First-principles data

rev-vdW-DF2//r2SCAN+rVV10 gives Mo(CO)6 adsorbed on a full inhibitor layer of aniline (bound by aniline → C6H6N* + ½ H2; 2.7 per nm²), less one molecule per cell, on clean W(110) surface (simulation cell cross-section 1.48 nm²) (remark: not checked against measurements) an E_ads of the molecule (negative = bound) of -0.47 eV.
transition-state theory on r2SCAN+rVV10 gives the reaction Ru(acac)3 → Ru(acac)2* + acac* (Ru(acac)3 = tris(acetylacetonato)ruthenium) on amorphous Al2O3 with 7.2 OH per nm² (2.22 nm² cell, gas at 10 Pa) (remark: this method missed its lab check on sticking probabilities; a lower, reacted state exists; one patch of a glass that a learned potential made; the product can fall back, so it assumes a further step that takes 1 s; the slab has a lower form; with estimated vibrations) a lg(r_net / s⁻¹) per site, competing pathways excluded, T = 150 °C of -11.8, a lg(r_net / s⁻¹) per site, competing pathways excluded, T = 250 °C of -12.7, a lg(r_net / s⁻¹) per site, competing pathways excluded, T = 350 °C of -13.5 and a lg(r_net / s⁻¹) per site, competing pathways excluded, T = 450 °C of -14.1.
transition-state theory on optB88-vdW//r2SCAN+rVV10 gives tricarbonyl(2,3-dimethylbutadiene)ruthenium adsorbed on Ru(0001) slab carrying a complete H adlayer in the fcc hollows (1.01 nm² periodic slab, gas held at 10 Pa) (remark: not checked against measurements; another reaction may be faster) a base-10 logarithm of the equilibrium fractional coverage of the intact adsorbate at 250 °C, without reactions of -7.2.
transition-state theory on r2SCAN+rVV10 predicts that the reaction N-H* + MoO2Cl2 → N-MoOCl2(OH)* at a full inhibitor layer of butanethiol (bound by BuSH + NH2* → C4H9S* + NH3; 3.4 per nm²), less one molecule per cell, on 2×1 reconstruction of Si(100) with one NH2 and one H coadsorbed on each dimer and NH2 at the same end of every dimer in a row (1.18 nm² periodic slab, gas held at 10 Pa) (remark: not checked against measurements; the product can fall back, so it assumes a further step that takes 1 s; with estimated vibrations) has a lg(r_net / s⁻¹) per site, competing pathways excluded, T = 250 °C of -10.1, a lg(r_net / s⁻¹) per site, competing pathways excluded, T = 400 °C of -11.0 and a lg(r_net / s⁻¹) per site, competing pathways excluded, T = 550 °C of -11.6.
transition-state theory on HSE06-D3(BJ)//r2SCAN+rVV10 predicts that the reaction [C2H6N]* + MoO2Cl2 → Cl* + [C2H6N]MoO2Cl at a full inhibitor layer of (dimethylamino)trimethylsilane (bound by SiMe3(NMe2) + F* → C2H6N* + SiC3H9F; 2.5 per nm²), less one molecule per cell, on HfO2 (amorphous, 6.7 surface F per nm²) (1.19 nm² periodic slab, gas held at 10 Pa) (remark: not checked against measurements; one patch of a glass that a learned potential made; other bonds change too; the slab has a lower form; with estimated vibrations) has a lg(r_net / s⁻¹) per site, competing pathways excluded, T = 250 °C of -9.0, a lg(r_net / s⁻¹) per site, competing pathways excluded, T = 400 °C of -7.1 and a lg(r_net / s⁻¹) per site, competing pathways excluded, T = 550 °C of -5.9.
optB88-vdW//r2SCAN+rVV10 gives bis(cyclopentadienyl)ruthenium adsorbed on SiO2 (amorphous, Si-CH3 surface density 4.1/nm²) (simulation cell cross-section 1.45 nm²) (remark: not checked against measurements; one patch of a glass that a learned potential made; the slab may have a lower form) an E_ads of the molecule (negative = bound) of -0.68 eV.
transition-state theory on optB88-vdW//r2SCAN+rVV10 gives the reaction C2H3O2* → C2H2O + HO* at a full inhibitor layer of acetic acid (bound by AcOH → C2H3O2* + ½ H2; 7.2 per nm²) on clean Pt(111) surface (simulation cell cross-section 1.67 nm²) (remark: r2SCAN+rVV10 missed its lab check on layers' densities and losses; a higher saddle may lie on the way; the saddle may be that of another motion; with estimated vibrations) a log10 of the forward rate coefficient in s⁻¹ at 250 °C of -17.7.
rev-vdW-DF2//r2SCAN+rVV10 gives the reaction N-H* + Y(MeCp)3 → N-Y(MeCp)2* + MeCpH (Y(MeCp)3 = tris(methylcyclopentadienyl)yttrium) on amorphous Si3N4 with 4.3 NH2 and 4.3 NH per 100 Å² of surface (simulation cell cross-section 1.16 nm²) (remark: r2SCAN+rVV10 missed its lab check on barriers; its edge-sharing tetrahedra may be unusually reactive; one patch of a glass that a learned potential made; the reference surface relaxed to a lower form; the slab has a lower form) an E_a from the adsorbed state of 1.16 eV and a transition-state energy referenced to the reactants at infinite separation of -0.16 eV.
r2SCAN+rVV10 gives the reaction O-H* + HfCl4 → O-HfCl3* + HCl at a full inhibitor layer of butylphosphonic acid (bound by BuPO3H2 + OH* → PC4H10O3* + H2O; 1.4 per nm²) on a-WO3 with 4.1 OH/nm² (W native oxide model) (simulation cell cross-section 1.46 nm²) (remark: not checked against measurements; one patch of a glass that a learned potential made) a transition-state energy referenced to the reactants at infinite separation of -0.45 eV, an E_a from the adsorbed state of 0.76 eV, a ΔE_TS, inhibited minus uninhibited surface, each at its best site of 0.38 eV, a reaction energy from the separated reactants to the adsorbed products of -1.14 eV and a net reaction energy with reactants and products at infinite separation of -0.79 eV.
r2SCAN+rVV10 gives MoCl5 adsorbed on a full inhibitor layer of butanethiol (bound by BuSH + OH* → C4H9S* + H2O; 5.8 per nm²) on hydroxylated hexagonal La2O3(0001), with 10.0 OH per nm² (1.20 nm² cell) (remark: not checked against measurements; the slab has a lower form; the surface has many forms, and lower ones may exist) an E_ads of the molecule (negative = bound) of -0.53 eV.
r2SCAN+rVV10 predicts that the reaction MoO2Br2 → MoO2Br* + Br* on amorphous RuO2 film on Ru(0001) bearing 3.8 OH/nm² (model of the native oxide on Ru) (simulation cell cross-section 1.57 nm²) (remark: one patch of a glass that a learned potential made; the saddle may be that of another motion) has a Mo–Br separation at the saddle point for the bond that breaks of 3.68 angstrom and a minimum possible magnitude of the transition state's imaginary frequency of 32 1/cm.
optB88-vdW//r2SCAN+rVV10 predicts that tetrakis(dimethylamido)hafnium adsorbed on a full inhibitor layer of ethanol (bound by EtOH + OH* → C2H5O* + H2O; 5.7 per nm²) on wurtzite-structure (B4) CoO(0001) with 5.7 bridging OH per nm², standing in for the native oxide of cobalt (simulation cell cross-section 1.40 nm²) (remark: not checked against measurements; this method nearly closes the oxide's gap) has an E_ads of the molecule (negative = bound) of -0.88 eV.
transition-state theory on ωB97M-V//r2SCAN+rVV10 gives the reaction O-H* + HfCl4 → O-HfCl3* + HCl at a full inhibitor layer of (dimethylamino)trimethylsilane (bound by SiMe3(NMe2) + H* → SiC3H9* + C2H7N; 2.8 per nm²) on hydroxylated wurtzite ZnO(0001), with 5.6 bridging OH per nm² (1.44 nm² cell, gas at 10 Pa) (remark: not checked against measurements; a surface atom is drawn up, over an unknown barrier; from a constrained structure, not a true saddle; other bonds change too; the polar slab has an unscreened field; the top may be a constrained point on the way into the layer; with estimated vibrations) a log k (base 10, k in s⁻¹) for the surface reaction from the adsorbed state at 250 °C of 7.3.
r2SCAN+rVV10 predicts that tricarbonyl(trimethylenemethane)ruthenium adsorbed on a full inhibitor layer of pinacolborane (bound by HBpin → HBpin*; 2.2 per nm²) on pristine (100) surface of TiN (simulation cell cross-section 1.78 nm²) has a closest O···H contact, O of the molecule to H of an inhibitor of 2.52 angstrom, a Ru height of the precursor above the pristine layer's top heavy atom of 2.8 angstrom and a Bader net charge of the adsorbate of -0.03 e.
transition-state theory on r2SCAN+rVV10 gives the reaction O-H* + HfCl4 → O-HfCl3* + HCl on Si0.5Ge0.5(100), with OH on each dimer's Si and H on its Ge, on alternate sides of the row (1.22 nm² cell, gas at 10 Pa) (remark: this method missed its lab check on sticking probabilities; one random arrangement of the alloy) an Arrhenius activation energy at 250 °C, relative to the adsorbed state of 0.61 eV, a log10(ν / s⁻¹) of the reaction out of the adsorbed state at 250 °C of 12.8, a log k (base 10, k in s⁻¹) for the surface reaction from the adsorbed state at 250 °C of 7.0, a decadic logarithm of the reverse reaction rate constant, k in s⁻¹, at 250 °C of 9.5 and a log10 of the reactive sticking probability at 250 °C of -0.1.
transition-state theory on r2SCAN+rVV10 gives the reaction Ru(PhEt)(Et-chd) → RuC8H12* + C8H10* (and then C8H10 leaves to the gas; Ru(PhEt)(Et-chd) = (1-ethyl-1,4-cyclohexadiene)(ethylbenzene)ruthenium) on amorphous Ta2O5 surface bearing 4.7 OH groups per nm² (1.27 nm² periodic slab, gas held at 10 Pa) (remark: this method missed its lab check on sticking probabilities; a lower path may exist; crowded by its periodic images; one patch of a glass that a learned potential made; the saddle may be that of another motion; the slab has a lower form) an Arrhenius activation energy at 250 °C, relative to the adsorbed state of 1.73 eV, a log10(ν / s⁻¹) of the reaction out of the adsorbed state at 250 °C of 13.5, a log k (base 10, k in s⁻¹) for the surface reaction from the adsorbed state at 250 °C of -3.2, a decadic logarithm of the reverse reaction rate constant, k in s⁻¹, at 250 °C of 6.8 and a log10 of the reactive sticking probability at 250 °C of -8.7.
transition-state theory on HSE06-D3(BJ)//r2SCAN+rVV10 gives the reaction Ru(chd)(C6H5)* + H2 → Ru(C6H5)(H2)* + chd (with the co-reactant's H-H bond parted) on Cu2O(100) with 5.6 bridging OH per nm² (a model of copper's native oxide), carrying the product of Ru(C6H6)(chd) → C12H13Ru* + H* (by C-H scission, and then H2O leaves to the gas, taking the surface's OH with it) (1.43 nm² periodic slab, gas held at 10 Pa) (remark: not checked against measurements; a higher saddle may lie on the way; a lower path may exist; an unconfirmed saddle; the precursor's own reaction is doubtful; the saddle may be that of another motion; with estimated vibrations) a lg(r_net / s⁻¹) per site, competing pathways excluded, T = 150 °C of -10.1, a lg(r_net / s⁻¹) per site, competing pathways excluded, T = 250 °C of -7.5, a lg(r_net / s⁻¹) per site, competing pathways excluded, T = 350 °C of -5.6 and a lg(r_net / s⁻¹) per site, competing pathways excluded, T = 450 °C of -4.3.
transition-state theory on optB88-vdW//r2SCAN+rVV10 predicts that the reaction Ru(EtCp)2 → C14H17Ru* + H* (by C-H scission; Ru(EtCp)2 = bis(ethylcyclopentadienyl)ruthenium) on clean Rh(111) surface (0.99 nm² periodic slab, gas held at 10 Pa) (remark: r2SCAN+rVV10 missed its lab check on sticking probabilities; a higher saddle may lie on the way; assumes that the H is carried off; crowded by its periodic images; its electronic state is in doubt; r2SCAN+rVV10's magnetism here may be an artefact; the adsorbed molecule has a nearly broken bond; with estimated vibrations) has a lg(r_net / s⁻¹) per site, competing pathways excluded, T = 150 °C of 2.9, a lg(r_net / s⁻¹) per site, competing pathways excluded, T = 250 °C of 4.1, a lg(r_net / s⁻¹) per site, competing pathways excluded, T = 350 °C of 4.1 and a lg(r_net / s⁻¹) per site, competing pathways excluded, T = 450 °C of 4.1.
transition-state theory on rev-vdW-DF2//r2SCAN+rVV10 predicts that tetrakis(dimethylamido)hafnium adsorbed on hydroxylated rutile SnO2(110), with 4.7 terminal OH and 4.7 bridging OH per nm² (1.29 nm² cell) (remark: not checked against measurements; a lower, reacted state exists; an electron probably moves on adsorption; sensitive to the slab's thickness) has an Arrhenius activation energy of molecular desorption at 250 °C of 1.20 eV, a log10 k_des (k_des in s⁻¹) for desorption of the intact molecule at 150 °C of 6.5, a log10 k_des (k_des in s⁻¹) for desorption of the intact molecule at 250 °C of 9.3, a log10 k_des (k_des in s⁻¹) for desorption of the intact molecule at 350 °C of 11.1 and a log10 k_des (k_des in s⁻¹) for desorption of the intact molecule at 450 °C of 12.4.
transition-state theory on r2SCAN+rVV10 predicts that the reaction Ru(tmm)(CO)3 → Ru(tmm)(CO)2* + CO (Ru(tmm)(CO)3 = tricarbonyl(trimethylenemethane)ruthenium) on Ge(100)-(2×1) with H-Ge-Ge-H surface dimers (one H per dimer atom) (1.28 nm² periodic slab, gas held at 10 Pa) (remark: this method missed its lab check on sticking probabilities; with estimated vibrations) has a log10(ν / s⁻¹) of the reaction out of the adsorbed state at 250 °C of 13.8 and a log k (base 10, k in s⁻¹) for the surface reaction from the adsorbed state at 250 °C of -1.8.
rev-vdW-DF2//r2SCAN+rVV10 gives the reaction Ir(MeCp)(chd) → C12H14Ir* + H* (by C-H scission; Ir(MeCp)(chd) = (1,3-cyclohexadiene)(methylcyclopentadienyl)iridium) at a full inhibitor layer of aniline (bound by aniline → C6H6N* + ½ H2; 5.4 per nm²) on bare Cu(111) (1.48 nm² cell) (remark: not checked against measurements; a surface atom is drawn up, over an unknown barrier; from a constrained structure, not a true saddle) a transition-state energy referenced to the reactants at infinite separation of 2.46 eV, an E_a from the adsorbed state of 2.91 eV and a ΔE_TS, inhibited minus uninhibited surface, each at its best site of 1.98 eV.
transition-state theory on r2SCAN+rVV10 predicts that the reaction MoF6 → MoF4* + F* + F* at a full inhibitor layer of butanal (bound by butanal → C4H7O* + ½ H2; 5.9 per nm²), less one molecule per cell, on clean Mo(110) surface (1.54 nm² periodic slab, gas held at 10 Pa) (remark: not checked against measurements; from a constrained structure, not a true saddle; the inhibitors move aside, over an unknown barrier; the rate leaves out the wait in a deeper state, so may be far too fast; the top may be a constrained point on the way into the layer; with estimated vibrations) has a decadic logarithm of the reverse reaction rate constant, k in s⁻¹, at 400 °C of -1.5 and a log10 of the reactive sticking probability at 400 °C of 0.0.